## Sn at the Cu/TaN coincidence phase boundary, (111) plane of Cu against the Ta-terminated (0001) plane of WC-type TaN, preferred site, area per solute 0.66 nm², surface cell ratio 4:3, relative rotation 30°, residual TaN strain -0.6% / -0.6%
r2SCAN results
remark: an idealized interface, with no sites tried inside the TaN
shortest Sn-Cu distance from the solute: 2.48 Å
shortest Sn-Ta distance from the solute: 2.91 Å
Bader charge of the Sn solute: 0.03 e
Voronoi volume of the Sn solute: 13.5 Å³